formula; case; theory; remark; result
gas-phase dissociative ionization e⁻ + Mg(EtCp)2 → Mg(EtCp)⁺ + EtCp + 2 e⁻; -; B2GP-PLYP-D3(BJ)//ωB97X-D3(BJ); not checked against measurements; minimum energy thermochemically required for the reaction at 0 K 9.89 eV
bcc Mo(110) / 7.5 C atoms per nm² / CsCl-type NiAl(110) junction; listed from the bottom up, matched at 9:6 surface cells, strained by up to 2.5%, each crystal's close-packed rows turned from the last one's by 16°; LAK + Landauer transport; "the same calculation in r2SCAN missed its lab check on sharp joins of pure metals; an idealized interface"; "AR 1.48 fΩ m²; mean reflection coefficient for electrons arriving from the bottom Mo layer 61.7 %; average electron reflection probability on incidence from the upper NiAl 60.7 %; Landauer conductance per unit cross-sectional area 0.4134 ×10¹⁵ S/m²"
bare Cu(111) slab; "MoO2Cl2 adsorbed on a full inhibitor layer of 3-hexyne (bound by hexyne → C6H9* + ½ H2; 2.7 per nm²), less one molecule per cell,, 1.48 nm² cell"; transition-state theory on r2SCAN+rVV10; "not checked against measurements; with estimated vibrations"; "Arrhenius parameter E_a of molecular desorption at 400 °C 1.64 eV; log10(A_des / s⁻¹) for molecular desorption at 400 °C 17.4; lg(k_des/s⁻¹), molecular desorption, T = 250 °C 1.6; lg(k_des/s⁻¹), molecular desorption, T = 400 °C 5.2; lg(k_des/s⁻¹), molecular desorption, T = 550 °C 7.4"
a-InGaZnO (In:Ga:Zn = 1:4:1); "O atom (bonded to 2 Ga and 1 Zn; 2.91 Å from the defect) at an O vacancy holding two H (charge +2; as one H on metal and a hydroxyl; the missing O was bonded to 3 Ga; nearest metals Ga at 1.8 Å, Ga at 2.4 Å, Ga at 2.8 Å, Ga at 2.9 Å and Ga at 3.1 Å)"; r2SCAN; "such values missed their lab check; a learned potential made the glass; the sign means little, as η is near 1"; "C_Q(¹⁷O) 3.86 MHz; quadrupole asymmetry parameter η 0.90"